Calculated properties

| crystal | symmetry | functional | result |
|---|---|---|---|
| AlBeRe3Si4 | I4mm, No. 107 | r²SCAN | formation energy from the elements -0.4 eV/atom |
| CsScF4 | P4/mmm | HSE06 | calculated E_g^dir 8.42 eV |
| FrO10Pb2Ta3 | Amm2, No. 38 | r²SCAN | calculated density 9.06 g/cm3; E_hull (compound itself excluded from the hull) 12 meV/atom |
| SrTa2Cl12 | I-42d | r²SCAN+rVV10 | formation energy from the elements -1.9 eV/atom |